r2SCAN gives Li2Si3O7 (lithium trisilicate) (Pbcm, #57) a number of electrons in occupied 3p states per Si atom of 0.9, a centre of gravity of the occupied Si 3p states with respect to the top of the valence band of -4.52 eV, a number of electrons in occupied 2p states per O atom of 5.2 and a centre of gravity of the occupied O 2p states with respect to the top of the valence band of -2.57 eV. r2SCAN predicts that CaMgPt2 (Pmmm, #47) has a number of electrons in occupied 5d states per Pt atom of 9.4 and a platinum 5d band centre (filled states only, Fermi level at zero) of -2.90 eV. r2SCAN predicts that Sr3Cu4Au2 (C2/m, #12) has a number of electrons in occupied 3d states per Cu atom of 9.9, a copper 3d band centre (filled states only, Fermi level at zero) of -2.79 eV, a number of electrons in occupied 5d states per Au atom of 9.8 and a gold 5d band centre (filled states only, Fermi level at zero) of -4.97 eV. r2SCAN predicts that La7Sn (Fm-3m) has a number of electrons in occupied 5p states per Sn atom of 2.9 and a tin 5p band centre (filled states only, Fermi level at zero) of -1.62 eV.